Within r2SCAN, trigonal Bi<sub>3</sub>In<sub>4</sub>Au<sub>3</sub> (P3m1) (remark: doubtful) is found to have a density of states within about 0.2 eV of the Fermi level of 0.372 states/eV per atom.
a trigonal Ga<sub>2</sub>MoTa<sub>3</sub>C<sub>2</sub>(11-20) slab (P3m1) (7.7 Å thin film) was studied in HSE06, where its density of states within about 0.2 eV of the Fermi level equals 0.407 states/eV per atom.
Within r2SCAN, a tetragonal In<sub>3</sub>ZnSr<sub>4</sub>(110) slab (P4/mmm) (11.1 Å thin film) (remark: doubtful) is found to have a density of states within about 0.2 eV of the Fermi level of 0.520 states/eV per atom.
a C40 titanium disilicide(0001) slab (6.5 Å thin film) was studied in HSE03, where its density of states within about 0.2 eV of the Fermi level equals 0.613 states/eV per atom.
Within PBEsol+SOC, a (0001) film of CrAl3 (about 9 Å thick) is found to have a density of states within about 0.2 eV of the Fermi level of 0.537 states/eV per atom, a largest spin moment on one atom of 2.148 μB and a largest orbital moment on one atom, in size of 0.007 μB.
Within PBEsol, tetragonal In<sub>2</sub>MgSr<sub>2</sub> (P4/mbm) is found to have a density of states within about 0.2 eV of the Fermi level of 0.846 states/eV per atom, a shear modulus (Hill average) of 18.70 GPa, a Young's modulus (Hill average) of 46.80 GPa, an elastic constant C11 of 52.84 GPa, an elastic constant C12 of 16.38 GPa and an elastic constant C13 of 23.64 GPa.
Within HSE12s, the (11-20) surface of Cr3N (P6322) (4.6 Å film) is found to have a density of states within about 0.2 eV of the Fermi level of 0.362 states/eV per atom.
a tetragonal V<sub>5</sub>S<sub>4</sub>(101) slab (I4/m) (11.8 Å thin film) was studied in HISS, where its density of states within about 0.2 eV of the Fermi level equals 0.290 states/eV per atom.
Within r²SCAN+rVV10, a tetragonal ZnPd<sub>4</sub>Sc<sub>5</sub>(110) slab (P4/mmm) (6.9 Å thin film) is found to have a density of states within about 0.2 eV of the Fermi level of 0.772 states/eV per atom.
Within HSEsol, a two-dimensional structure of monoclinic W<sub>2</sub>TaS<sub>3</sub>Se<sub>3</sub> (Cm) (layer count 3) is found to have a density of states within about 0.2 eV of the Fermi level of 0.241 states/eV per atom.
a monoclinic TaTi<sub>2</sub>Hf<sub>3</sub>N<sub>6</sub>(010) slab (C2/m) (14.0 Å thin film) was studied in PBEsol, where its density of states within about 0.2 eV of the Fermi level equals 0.427 states/eV per atom.
Ti3Pd4In2 (P-3m1) was studied in r²SCAN+D3(BJ), where its density of states within about 0.2 eV of the Fermi level equals 0.766 states/eV per atom, its spin polarisation near the Fermi level equals 15.56 % and its largest spin moment on one atom equals 0.857 μB.
Within r2SCAN, the (10-11) surface of La2PtAl6Si4 (R-3m) (3.6 Å film) (remark: doubtful) is found to have a density of states within about 0.2 eV of the Fermi level of 0.537 states/eV per atom.
Within HSE06, a hexagonal NiFe<sub>2</sub>Mn(11-20) slab (P-6m2) (3.7 Å thin film) is found to have a density of states within about 0.2 eV of the Fermi level of 0.290 states/eV per atom, a spin polarisation near the Fermi level of -21.52 % and a largest spin moment on one atom of 4.055 μB.
Within PBEsol, a η-Sn<sub>4</sub>Au(100) slab (Ccce) (6.6 Å thin film) (remark: doubtful: the k-mesh, or the interpolation on it, may be too coarse) is found to have a density of states within about 0.2 eV of the Fermi level of 0.377 states/eV per atom.
Fr2BiF6 (P-3m1) was studied in r2SCAN (remark: doubtful: the average over energy may be far from the value at the Fermi level itself, and can even change the other way), where its density of states within about 0.2 eV of the Fermi level equals 0.584 states/eV per atom.
La4YGa5 (P4/mmm) was studied in PBEsol, where its density of states within about 0.2 eV of the Fermi level equals 0.584 states/eV per atom, its shear modulus (Hill average) equals 30.87 GPa, its Young's modulus (Hill average) equals 79.30 GPa, its elastic constant C11 equals 84.95 GPa, its elastic constant C12 equals 47.53 GPa and its elastic constant C13 equals 51.06 GPa.
Within PBEsol, monoclinic Nb<sub>2</sub>Ti<sub>2</sub>CN<sub>3</sub> (C2/m) is found to have a density of states within about 0.2 eV of the Fermi level of 0.362 states/eV per atom, a shear modulus (Hill average) of 180.2 GPa, a Young's modulus (Hill average) of 449.6 GPa, a Poisson's ratio (Hill average) of 0.247, a longitudinal speed of sound in a polycrystal of 8.817 km/s and a transverse speed of sound in a polycrystal of 5.109 km/s.
a hexagonal Mg<sub>3</sub>Ca(10-11) slab (P6<sub>3</sub>/mmc) (7.9 Å thin film) was studied in HSE06, where its density of states within about 0.2 eV of the Fermi level equals 0.643 states/eV per atom.
Within r2SCAN, a tetragonal Ni<sub>5</sub>Fe(110) slab (P4/mmm) (6.9 Å thin film) is found to have a density of states within about 0.2 eV of the Fermi level of 1.060 states/eV per atom, a spin polarisation near the Fermi level of -70.36 % and a largest spin moment on one atom of 3.326 μB.
Within r2SCAN, the (110) surface plane of CrMoV2 (Fm-3m) (10.5 Å film) is found to have a density of states within about 0.2 eV of the Fermi level of 0.982 states/eV per atom.
Within PBEsol, monoclinic TiZrN (C2/m) is found to have a density of states within about 0.2 eV of the Fermi level of 0.760 states/eV per atom, a shear modulus (Hill average) of 70.94 GPa, a Young's modulus (Hill average) of 186.6 GPa, a Poisson's ratio (Hill average) of 0.316, a longitudinal speed of sound in a polycrystal of 6.601 km/s and a transverse speed of sound in a polycrystal of 3.427 km/s.
Within PBEsol, a monoclinic MoZr<sub>3</sub>C<sub>2</sub>N<sub>2</sub>(010) slab (Cm) (8.0 Å thin film) is found to have a density of states within about 0.2 eV of the Fermi level of 0.435 states/eV per atom.
a monoclinic PdY<sub>2</sub>Ge(100) slab (P2<sub>1</sub>/m) (10.8 Å thin film) was studied in r2SCAN, where its density of states within about 0.2 eV of the Fermi level equals 0.254 states/eV per atom.